[HSE06] ordered Hf0.5Zr0.5O2 [Pc, no. 7], lanthanum-on-zirconium substitution complexed with a scandium-on-hafnium substitution, polar orthorhombic phase, Hf and Zr in alternate (001) planes, charge -1, spin 1/2, about C1 symmetry, nucleus: Sc with 7 O at 2.03 to 2.40 Å, part of the defect, 2.09 Å from the atom with the most spin (remark: transition-metal guests' couplings missed their lab check; this charge is never the stable one): a_iso(⁴⁵Sc) = -16.7 MHz, anisotropic hyperfine constant b of ⁴⁵Sc (A∥ = a + 2b) = 1.17 MHz